crystal & case & method & remark & ¹⁷O quadrupolar coupling constant C_Q [MHz] & η$_{Q}$ \\
\hline
reduced-density amorphous InGaZnO$_{4}$ (ρ = 5.24 g cm⁻³) & O atom (bonded to 1 In, 1 Ga and 2 Zn; 2.58 Å from the defect) at an O vacancy (charge +2; the missing O was bonded to 2 Ga and 1 Zn; nearest metals Zn at 1.7 Å, Ga at 2.6 Å, Ga at 2.8 Å, Ga at 3.6 Å and Ga at 3.7 Å) & r2SCAN meta-GGA & such values missed their lab check; a learned potential made the glass; includes a lasting rearrangement of the glass & 2.70 & 0.62 \\